Formula & System & Method & Remark & Result \\
\hline
Rh(cyclo[C(CHCH3)CHCHCHCH]) adsorbed on Rh(111) precovered with 3.0 I per nm² & lateral cell area: 1.01 nm² & rev-vdW-DF2 & this method missed its lab check on clean surfaces & formation energy (against Rh(s), CH4(g) and H2(g)) 6.40 eV; change in adsorption energy from the clean surface (positive if weaker) 0.20 eV \\
an O vacancy in amorphous In-Ga-Zn oxide (In:Ga:Zn = 2:1:2) & mean over 3 sites with 3 In around the O site, Fermi level at the conduction band minimum, against ½O2 & HSE06 hybrid DFT & a learned potential made the glass; not checked against measurements & formation energy (charge +2) 3.20 eV \\
C adsorbed on the Ni/Si-terminated NiSi(111) surface with 7.8 preadsorbed Si atoms per nm² & lateral cell area: 1.16 nm² & r²SCAN+rVV10//rev-vdW-DF2 & the same calculation in rev-vdW-DF2 missed its lab check on clean surfaces; the surface itself rearranges & formation energy (against CH4(g) and H2(g)) 1.65 eV; change in adsorption energy from the clean surface (positive if weaker) -0.28 eV \\
vacant O site in amorphous In–Ga–Zn oxide (In:Ga:Zn = 1:3:2) & mean over 4 sites with 3 Ga around the O site, Fermi level at the conduction band minimum, against ½O2 & HSE06 hybrid DFT & a learned potential made the glass; not checked against measurements & formation energy (charge +2) 3.91 eV; formation energy (charge 0) 4.00 eV \\